Calculated properties

- [Cr(C$_2$H$_8$N$_2$)(H$_2$O)$_4$]³⁺ in aqueous solution, octahedral, quartet, ligand bound by 2 amine N; ligand, in any protonation state: ethylenediamine: ωB97M-V/SMD//B3LYP-D4 with no outer waters Wiberg bond order from Cr to the ligand's amine N 0.44, lowest Wiberg bond order from Cr to water 0.31, highest Wiberg bond order from Cr to water 0.35
- the reaction CH3NH2* → CH3* + NH2* on Si-terminated hexagonal MoSi2(10-11): harmonic transition-state theory on rev-vdW-DF2 (remark: this method missed its lab check on barriers) log10 of the forward rate constant in s⁻¹ (200 °C) -8.3, log10 of the forward rate constant in s⁻¹ (300 °C) -4.6, log10 of the forward rate constant in s⁻¹ (400 °C) -2.0, log10 of the backward rate constant in s⁻¹ (300 °C, per site at unit coverages) -14.4, log10 of the reaction probability per collision from the gas (300 °C) -11.1
- CoSi$_2$(111)-Si surface carrying an atomic N adlayer, periodic surface cell of 1.12 square nanometres: optB88-vdW//rev-vdW-DF2 (remark: not checked against measurements; the surface itself rearranges; at best metastable in rev-vdW-DF2; may be far too high, as forms that rebuild the surface were set aside) mean formation energy per adsorbate (11.7 per nm², against N2(g)) -0.35 eV, mean formation energy per adsorbate (14.3 per nm², against N2(g)) -0.27 eV
- reaction Ru(EtCp)2(g) + 14 O2(g) → Ru(s) + 14 CO2(g) + 9 H2(g): r2SCAN+rVV10//rev-vdW-DF2 (remark: this method missed its lab check, putting depositions too far uphill) electronic reaction energy -52.86 eV, reaction free energy with each gas at 1 bar (200 °C) -58.43 eV, reaction free energy with each gas at 1 bar (300 °C) -59.33 eV, reaction free energy with each gas at 1 bar (400 °C) -60.26 eV
- a-Si$_3$N$_4$ surface bearing 4.3 NH$_2$ groups and 4.3 NH groups per nm², HfI4 adsorbed on a full inhibitor layer of acetic acid (bound by AcOH + NH2* → C2H3O2* + NH3; 4.3 per nm²), less one molecule per cell,, 1.16 nm² periodic slab model: ωB97M-V//r2SCAN+rVV10 (remark: not checked against measurements; one patch of a glass that a learned potential made; the slab has a lower form) molecular adsorption energy (negative if bound) -2.25 eV
- unsupported (-101) nanosheet comprising 8 cationic layers of m-Hf$_{0.5}$Zr$_{0.5}$O$_2$ (P21/c), hafnium planes alternating with zirconium planes, each surface having 1 oxygen atom(s) per 35 Å² cell replaced with 2 chlorine atoms apiece: r2SCAN on r2SCAN+rVV10 geometries (remark: not checked against measurements) surface energy (mean of both faces, relative to the crystal and free HCl and H2O at 0 K) 0.54 J/m2, energy relative to the bulk monoclinic (P21/c) phase and free HCl and H2O at 0 K 146.9 meV per cation, energy change from the bare film (per O replaced by 2 Cl, taking up HCl and giving off H2O, negative if favorable) -2.166 eV, magnitude of the difference between its faces' vacuum levels 0.00 eV
- bare (-111) surface of monoclinic HfO$_2$, C atom (bonded to 3 H and C; one of 2 alike) of intact adsorbed Ru(EtCp)2, areal coverage of 0.76 per square nanometer: PBEsol ΔSCF on r2SCAN+rVV10 geometries (remark: not checked against measurements) core-level C 1s binding-energy shift (relative to C bonded to 3 H and C in gaseous Ru(EtCp)2) -0.03 eV
- amorphous Ta$_2$O$_5$ film surface with an areal OH density of 4.7/nm², reaction O-H* + Hf(MeCp)2Me2 → O-Hf(MeCp)2Me* + CH4 (Hf(MeCp)2Me2 = dimethylbis(methylcyclopentadienyl)hafnium), in-plane cell area 1.27 nm², pressure of the gas 10 Pa: transition-state theory on optB88-vdW//r2SCAN+rVV10 (remark: r2SCAN+rVV10 missed its lab check on sticking probabilities; one patch of a glass that a learned potential made; the saddle covers only part of the step; the slab has a lower form) log10 of the net rate per site in s⁻¹, ignoring competing reactions (150 °C) 4.1, log10 of the net rate per site in s⁻¹, ignoring competing reactions (250 °C) 4.1, log10 of the net rate per site in s⁻¹, ignoring competing reactions (350 °C) 4.0, log10 of the net rate per site in s⁻¹, ignoring competing reactions (450 °C) 4.0
- gas-phase reaction IrCp(C4H6) → Ir(C4H6) + Cp, C4H6: butadiene: ωB97M(2)//PBE0-D3(BJ) (remark: not checked against measurements) bond dissociation enthalpy at 298 K 564.5 kJ/mol
- hydrogenated amorphous SiC with 42 atomic percent hydrogen (simulated as Si$_{40}$C$_{44}$H$_{60}$), reaction Si-CH3 + NH3 → Si-NH2 + CH4 of one molecule with one Si-CH3 bond, for cleavage of one typical Si–C bond of length 1.89 Å, Si center bound to 4 C, departing C bound to 3 H and 1 Si, angles at C of 111°, 111° and 112° to the bond: PBE0-D3(BJ) on r2SCAN+rVV10 geometries (remark: barely checked against measurements; the glass is a bond-switching model; probably about 0.2 eV too low, to judge by coupled cluster on molecules) transition-state energy (relative to the free gas and the empty glass) 2.90 eV, activation barrier (from the molecule's lowest state beside the bond) 2.52 eV
- COOH* → CO$_2$* + H* on Mo(110) precovered with 10.7 O/nm², periodic surface cell of 1.12 square nanometres: RPBE//rev-vdW-DF2 (remark: the layer rearranges into a lower form than its reference; the layer has a lower arrangement that the search missed; the barrier may be far too high, as the path may not begin at the reactant's lowest pose; the layer rearranges into a higher form than its reference, and a lower one may exist) reverse activation barrier from the separately adsorbed products 1.43 eV
- the gas-phase dissociative ionization e⁻ + CHFBrI → CHFI⁺ + Br + 2 e⁻: ωB97M-V//ωB97X-D3(BJ) thermochemical threshold energy at 0 K 10.77 eV
- C on S's site in free-standing monolayer GaS: r2SCAN+rVV10 (remark: such values missed their lab check) transition level above valence band (+2/+1) -0.60 eV, transition level below conduction band (+2/+1) 3.40 eV, transition level relative to the vacuum level (+2/+1) -7.09 eV, transition level above valence band (+1/0) -0.05 eV, transition level below conduction band (+1/0) 2.86 eV, transition level relative to the vacuum level (+1/0) -6.55 eV
- Ti(NH$_2$)I$_2$* + H* -> Ti(NH$_2$)I* + HI* on N/Ti-terminated TiN (100): harmonic transition-state theory on RPBE//rev-vdW-DF2 (remark: only an estimate, as no saddle converged) log10 of the forward rate constant in s⁻¹ (200 °C, per site at unit coverages) -6.0, log10 of the forward rate constant in s⁻¹ (300 °C, per site at unit coverages) -2.7, log10 of the forward rate constant in s⁻¹ (400 °C, per site at unit coverages) -0.3, log10 of the backward rate constant in s⁻¹ (300 °C, per site at unit coverages) 11.8
- elementary step SiH$_2$I$_2$* + * → SiH$_2$I* + I* on TaSi$_2$(10-12) with Si termination: harmonic transition-state theory on optB88-vdW//rev-vdW-DF2 (remark: the same calculation in rev-vdW-DF2 missed its lab check on barriers; the surface itself rearranges; it probably has a faster way to split) log10 of the backward rate constant in s⁻¹ (300 °C, per site at unit coverages) 2.6
- substitutional Al on the Si site at the CoSi$_2$(111)/3C-SiC(111) coincidence interface (both sides Si-terminated), substitutional solute on the Si sublattice at 2.3 Å from the interfacial plane, 1.10 nm² per solute, 9:13 supercell matching, rotation 13.9°, in-plane strain in SiC of 1.5% and 1.5%: DFT (r2SCAN) (remark: not checked against measurements; an idealized interface, with no sites tried inside the SiC) segregation energy from a substitutional site in bulk CoSi2 (negative if bound) -0.37 eV